FeB-type YNi (Pnma)
functional: r2SCAN
mean phonon frequency (Y): 124 cm-1
mean phonon frequency (Ni): 133 cm-1

MnO8P2Sn (P21/m)
functional: r2SCAN+U
mean phonon frequency (Mn): 192 cm-1
mean phonon frequency (Sn): 203 cm-1
mean phonon frequency (P): 638 cm-1
mean phonon frequency (O): 515 cm-1

Ba2HfS2Te2 (I4/mmm)
functional: r2SCAN+rVV10
mean phonon frequency (Ba): 79 cm-1
mean phonon frequency (Hf): 111 cm-1
mean phonon frequency (Te): 91 cm-1
mean phonon frequency (S): 222 cm-1

Ba2Cu2O13P2Te2 (C2/c)
functional: r2SCAN
mean phonon frequency (Ba): 92 cm-1
mean phonon frequency (Cu): 210 cm-1
mean phonon frequency (P): 625 cm-1
mean phonon frequency (Te): 178 cm-1
mean phonon frequency (O): 461 cm-1